{"compound": "Cs₄Au₆S₅", "space_group": "P31m", "system": "neutral vacant S site (VS) (3-fold site), supercell size: 30 atoms", "method": "PBEsol", "mean outward NN displacement Δr around the defect [angstrom]": -0.278, "largest displacement of a host atom [angstrom]": 0.495}
{"compound": "TlGa₃Ge₄Te₄", "space_group": "Cm", "system": "ultrathin sheet, 2-layer-thick film", "method": "PBE0+D3(BJ)", "remark": "doubtful: the step to a band edge, which was taken from another method's bands, may not hold here", "theoretical energy band gap [eV]": 1.1}